Task: estimate the ωB97M-V/SMD//B3LYP-D4 result for transition state 3 of the Si(GeH3)(OH)2-GeH3 + NH2O⁻ reaction in water (Si–Ge scission pathway, cluster model of SiGe) (3 further explicit waters, etchant at 1 mol/L, associative path; at this point: H transfer).
Answer: intrinsic atomic orbital charge on the central Si 1.53 e and intrinsic atomic orbital charge on the leaving Ge -0.10 e

Task: estimate the DD-RSH-CAM result for interstitial H in alpha-SnO [P4/nmm] (remark: a further charge may be stable; this method missed its lab check).
Answer: highest stable charge 1 e and lowest stable charge 0.00 e

Q: What does HSE06 on r²SCAN geometries give for an In atom (bonded to 5 O at 2.08 to 2.23 Å) in InGaZnO4 (amorphous, low density, 4.75 g/cm³) (defect-free, quenched sample 5) (remark: such values missed their lab check, which had only other elements; a learned potential made the glass)?
A: The quadrupole coupling C_Q of ¹¹⁵In is 349 MHz.

Task: estimate the collision-limit rate theory on CCSD(T)//ωB97X-D3(BJ) result for Al(CH3)2Cl + SiH3N(CH3)2 → Al(N(CH3)2)(CH3)2 + SiH3Cl (ligand exchange, gas phase) (remark: not checked against measurements; no saddle was found, and the real rate may be far lower).
Answer: log10 of an upper bound on the rate constant in cm³ molecule⁻¹ s⁻¹ (100 °C, high-pressure limit) -15.4, log10 of an upper bound on the rate constant in cm³ molecule⁻¹ s⁻¹ (200 °C, high-pressure limit) -14.3, log10 of an upper bound on the rate constant in cm³ molecule⁻¹ s⁻¹ (300 °C, high-pressure limit) -13.7 and log10 of an upper bound on the rate constant in cm³ molecule⁻¹ s⁻¹ (400 °C, high-pressure limit) -13.2

Task: estimate the HSE06 on r²SCAN geometries result for an O atom (bonded to 2 In and 2 Ga; 3.47 Å from the defect) at interstitial H (charge -1; as a hydroxyl; nearest metals Ga at 2.4 Å, Ga at 2.5 Å, In at 2.6 Å, Ga at 2.7 Å and In at 2.9 Å) in amorphous indium gallium zinc oxide with an atomic ratio of In:Ga:Zn = 1:4:1 (remark: such values missed their lab check; a learned potential made the glass; metals trap two of the electrons, and in HSE06 such forms are almost never as stable as charge +1; includes a lasting rearrangement of the glass).
Answer: quadrupole coupling C_Q of ¹⁷O 2.87 MHz

Task: estimate the rev-vdW-DF2 result for CH2C(O)CHCO on the (0001) surface of ruthenium.
Answer: shortest bond from adsorbate C to surface Ru 2.09 Å, shortest bond from adsorbate O to surface Ru 2.02 Å, longest C-H bond length within the adsorbate 1.10 Å, longest C-C bond length within the adsorbate 1.46 Å and longest C-O bond length within the adsorbate 1.32 Å

Task: estimate the PBEsol result for Cu-site Ru in θ-Al2Cu (remark: not checked against measurements).
Answer: lowest principal value of the elastic dipole (positive if it expands the crystal) 1.8 eV, middle principal value of the elastic dipole (positive if it expands the crystal) 2.4 eV and highest principal value of the elastic dipole (positive if it expands the crystal) 2.4 eV

Task: estimate the r²SCAN+rVV10 result for one Sn atom on free-standing graphene with a 555-777 divacancy (remark: not checked against measurements).
Answer: barrier to pass through the sheet from where it lands 7.35 eV

Task: estimate the RPBE//rev-vdW-DF2 result for the surface reaction SiClOCH(CH2N(CH3)2)(CH3)(ads) → dmap(ads) + SiCl(ads) on NiSi2(111) (Si termination) (dmap: 1-dimethylamino-2-propoxide) (remark: not checked against measurements).
Answer: reaction energy (each species adsorbed separately) -0.41 eV

Task: estimate the DD-PBE0 result for H_i defect in amorphous In-Ga oxide, cation ratio In:Ga = 1:1 (180-atom sample no. 2, Fermi level at the conduction band minimum, against ½H2) (remark: a learned potential made the glass; not checked against measurements; includes a lasting rearrangement of the glass).
Answer: formation energy at the most stable site (charge -1, as a hydroxyl beside two trapped electrons) 0.25 eV

Task: estimate the RPBE//rev-vdW-DF2 result for Mo((CH3)3CN) adsorbed on Mo/N-terminated β-Mo2N(001) (remark: the same calculation in rev-vdW-DF2 missed its lab check; the program warned about an electronic state).
Answer: formation energy (against Mo(s), CH4(g), NH3(g) and H2(g)) 4.92 eV

Task: estimate the a collision-limit estimate on PBE0-D3(BJ) result for the gas-phase reaction Ru(C6H6)(dmbd) → Ru(C6H6) + dmbd (dmbd: 2,3-dimethylbutadiene) (remark: not checked against measurements).
Answer: log10 of an upper bound on the high-pressure rate constant in s⁻¹ (200 °C) -18.3, log10 of an upper bound on the high-pressure rate constant in s⁻¹ (300 °C) -11.7 and log10 of an upper bound on the high-pressure rate constant in s⁻¹ (400 °C) -7.0

Task: estimate the transition-state theory on ωB97M(2)//PBE0-D3(BJ) result for the gas-phase reaction Sc(OiPr)3 + NH3 → Sc(NH2)(OiPr)2 + iPrOH (remark: not checked against measurements; the saddle lies below the separated products; the reactants first form a complex; the barrier from the reactants' complex may be much higher).
Answer: log10 of the rate per molecule in s⁻¹ under 100 Pa of the co-reactant (200 °C) -0.3, log10 of the rate per molecule in s⁻¹ under 100 Pa of the co-reactant (300 °C) 1.3 and log10 of the rate per molecule in s⁻¹ under 100 Pa of the co-reactant (400 °C) 2.4

Task: estimate the LAK on r²SCAN geometries result for a Zn atom (bonded to 4 O; to 5 O without the defect; 2.36 Å from the defect) at interstitial H (charge +1; as a hydroxyl; nearest metals Ga at 2.3 Å, Ga at 2.3 Å, Zn at 2.4 Å, Zn at 2.5 Å and In at 2.6 Å) in amorphous indium gallium zinc oxide with an atomic ratio of In:Ga:Zn = 2:2:1 (remark: such values missed their lab check; a learned potential made the glass; includes a lasting rearrangement of the glass).
Answer: quadrupole coupling C_Q of ⁶⁷Zn 23.6 MHz

Q: What does r²SCAN+rVV10 give for atomic fluorine adsorbed on the clean (111) facet of Pt (coverage 0.94 per nm²) (remark: the program warned about an electronic state)?
A: The deformation energy of the surface is 0.04 eV, the interaction energy of the deformed adsorbate and surface is -3.00 eV, the nonlocal dispersion term of the adsorption energy is -0.08 eV, the zero-point energy change on adsorption is 0.04 eV and the highest harmonic wavenumber of the adsorbate is 514 cm-1.

Task: estimate the r²SCAN-D4//ωB97X-D3(BJ) result for the formation of Ti(N(CH3)2)I3 and Al(N(CH3)2)2I from TiI4 and Al(N(CH3)2)3 via gas-phase ligand exchange (remark: not checked against measurements; part of the path wasn't followed, so the barrier may be higher).
Answer: transition-state enthalpy at 298 K (relative to the separated reactants, singlet path) -10.9 kJ/mol

Q: What does HSE06 on r²SCAN geometries give for a Ga atom (bonded to 4 O; 3.74 Å from the defect) at interstitial H (charge +1; as a hydroxyl; nearest metals Zn at 2.4 Å, Zn at 2.6 Å, Zn at 2.9 Å, In at 2.9 Å and In at 3.4 Å) in amorphous indium gallium zinc oxide with an atomic ratio of In:Ga:Zn = 1:1:2 (remark: such values missed their lab check; a learned potential made the glass)?
A: The quadrupole coupling C_Q of ⁷¹Ga is -12.6 MHz.

Task: estimate the PBEsol result for substitutional Al on the Ir site at the 1/2⟨110⟩ 60° dislocation in Ir [Fm-3m] (Burgers vector 1/2⟨110⟩, line along ⟨110⟩, glide plane (111), one defect per 8.1 Å of line) (remark: the same calculation in r2SCAN missed its lab check in other metals).
Answer: binding energy to the dislocation (positive if they attract) 0.44 eV

Task: estimate the PBEsol ΔSCF on r²SCAN+rVV10 geometries result for a surface Cl atom (bonded to Zr of the adsorbate; 0.2 Å above the adsorbate-free surface's top heavy atom) beside reacted Zr(NMe2)4 (split into C6H18ClN3Zr (with Cl from the slab, with no bond to the surface) and C2H6N (on Si)) on silicon (100) surface in the 2×1 reconstruction with one chlorine atom bonded to each dimer atom (coverage 0.85 per nm²) (remark: its lab check passed, but had no case like this; other products may be lower).
Answer: core-level Cl 2p3/2 binding energy (from the vacuum level of the adsorbate-free surface, calibrated to one measured line) 203.36 eV

Task: estimate the r2SCAN result for O-site F adjacent to O-site C in monoclinic HfO2 (in its lowest form at each charge) (remark: not checked against measurements).
Answer: relaxation volume (charge -1, Fermi level at the valence band top) 8.3 Å³, relaxation volume (charge -1, Fermi level at the conduction band bottom) 7.4 Å³, slope of the formation energy with tensile biaxial strain in the (001) plane (charge -1, Fermi level at the valence band top) -117 meV/% and slope of the formation energy with tensile strain under uniaxial stress along [100] (charge -1, Fermi level at the valence band top) -104 meV/%

Q: What does ωB97M-V//ωB97X-D3(BJ) give for O⁺ elimination from ReO2⁺ in vacuum to yield ReO (remark: not checked against measurements; a ground state's spin is unsure; lacks the spin-orbit correction)?
A: The dissociation energy at 0 K is 11.03 eV.

Task: estimate the r²SCAN + spin-orbit coupling + Boltzmann transport result for Pt2MgCa2 [Immm] (remark: the same calculation in r2SCAN missed its lab check).
Answer: phonon-limited resistivity at 295 K (along a) 9.44 μΩ cm, phonon-limited resistivity at 295 K (along b) 12.7 μΩ cm, phonon-limited resistivity at 295 K (along c) 14.1 μΩ cm and phonon-limited resistivity at 295 K (averaged over directions) 11.7 μΩ cm

Q: What does r2SCAN give for Ga on Zr's site in rock-salt ZrN [Fm-3m] (remark: not checked against measurements)?
A: The relaxation volume is -3.1 Å³, the slope of the formation energy with tensile biaxial strain in the (001) plane is 80 meV/% and the slope of the formation energy with tensile strain under uniaxial stress along [100] is 33 meV/%.

Q: What does PBE0-D3(BJ)//ωB97X-D3(BJ) give for the electron-attachment-induced cleavage of vapor-phase WSF3 into neutral WSF2 and the atomic fluorine anion (remark: not checked against measurements)?
A: The thermochemical threshold energy at 0 K is 1.70 eV.